Simulation summary

FeCu5Pt2 in I4/mmm was studied in PBEsol+DMFT (remark: not the ground state), where its largest lasting moment of a d shell in the paramagnet equals 2.722 μB and its largest instantaneous moment of a d shell equals 2.857 μB.
CuAl2-type AgIn2 was studied in HSE06, where its density of states within about 0.2 eV of the Fermi level equals 0.327 states/eV per atom.
La2 Te1 Ti1 in R-3m, no. 166 was studied in PBEsol+DMFT (remark: not the ground state), where its largest lasting moment of a d shell in the paramagnet equals 1.803 μB, its largest instantaneous moment of a d shell equals 2.188 μB and its mass enhancement of the quasiparticles equals 3.042.
Within rVV10+SOC, Ba2HfS2Se2 in I4/mmm is found to have a hole mass (harmonic mean over directions) of 0.454 m_e, a shear modulus (Hill average) of 28.66 GPa, a Young's modulus (Hill average) of 73.55 GPa, an elastic constant C11 of 119.9 GPa and an elastic constant C12 of 31.36 GPa.
Within PET-MAD-S 1.6 (machine-learned potential), Cd4 S2 Te3 Zn1 in R3m, no. 160 (remark: without LO-TO splitting) is found to have a highest zone-center phonon frequency of 287 cm⁻¹.
LuInV2O8 in I-4 was studied in HSE06, where its volume equals 11.1 Å³ per atom.
Ba3 O9 Sn1 Ti2 in P-3m1, no. 164 was studied in vdW-DF3-opt2, where its mean electron effective mass equals 1.39 electron masses.
Within MACE-MPA-0 (machine-learned potential), Bi1 Mg1 O3 in R-3, no. 148 (+2% biaxial strain parallel to (10-10)) is found to have a volume of 14.3 Å³ per atom.
MgZnO2 in Pmmn (at 8 GPa) was studied in PBEsol, where its lowest optical phonon at the zone centre (negative if imaginary) equals 140.3 cm⁻¹, its mean lattice thermal conductivity at 300 K equals 17.37 W/(m K) and its mean lattice thermal conductivity at 300 K with a single isotope of each element equals 17.74 W/(m K).
Au2 Bi1 Cu1 Se4 in I-42m, no. 121 was studied in r2SCAN, where its density of states within about 0.4 eV of the Fermi level equals 0.594 states/eV per atom and its highest zone-centre vibration of the computed cell equals 193.0 cm⁻¹.
Sr2LaCu in P4mm (on the lattice of Ca2LaCu) was studied in PBEsol (remark: doubtful), where its resistivity from phonons at 300 K (in the basal plane) equals 113.2 μΩ cm, its resistivity from phonons at 300 K (along c) equals 182.9 μΩ cm, its electron-phonon coupling constant λ equals 0.991 and its electrons' mean free path at 300 K equals 1.314 nm.
Within r2SCAN, As3 Cu2 P1 Y2 Zn2 in Cm, no. 8 is found to have a volume of 19.0 Å³ per atom.
Be1 Hg1 S2 in Cm, no. 8 (-0.75% biaxial strain parallel to (001)) was studied in PET-OMat-S (machine-learned potential), where its volume equals 19.5 Å³ per atom.
Within r2SCAN, Cs2AcLaTeS3 in Pm is found to have a static dielectric constant of 12.7.
As measured, MgCN2 (R-3m) has a formation enthalpy of -61 kcal/mol (298 K). magnesium cyanamide (MgCN2) in R-3m, no. 166 was studied in RPA@r2SCAN, where its formation energy equals -0.67 eV per atom.
Mg1 S3 Sr2 in P-3m1, no. 164 was studied in LDA, where its formation energy equals -2.03 eV per atom.
Within PBEsol, Cd1 S1 Se2 Te3 Zn5 in Cm, no. 8 is found to have a volume of 25.3 Å³ per atom.
Within optB88-vdW, K2CoF2Br2 in C2/m (-1% biaxial strain in the (001) plane) (remark: doubtful: the run may have ended in a false, metastable or unconverged electronic or spin state) is found to have a largest spin moment on one atom of 2.540 μB.
Within r2SCAN, Y5RuAl4 in P4/mmm is found to have a density of states within about 0.2 eV of the Fermi level of 0.323 states/eV per atom.
Al1 Ca1 Mg1 Zn1 in F-43m, no. 216 (at a pressure of 3 GPa) was studied in PET-MAD-S 1.6 (machine-learned potential), where its volume equals 19.9 Å³ per atom.
Within HSE06, CsAlS2 in C2/c is found to have a calculated band gap of 4.44 eV.
Within r2SCAN, La1 O5 Pd2 Y1 in Pm, no. 6 is found to have a density of 7.232 g/cm³, a mean distance to the nearest neighbour of 2.106 Å, a lattice constant a of 6.524 Å, a lattice constant b of 5.553 Å, a lattice constant c of 6.600 Å and a β of the conventional cell of 90.81 °.
In2 Pb1 Rb2 Sn1 in P4mm, no. 99 ([001]–[110] shear strain: +5.4%) was studied in r2SCAN, where its calculated band gap equals 0.00 eV.
WNi4 in I4/m was studied in PET-OMAD-S (machine-learned potential), where its lowest optical phonon at the zone centre (negative if imaginary) equals 173.2 cm⁻¹.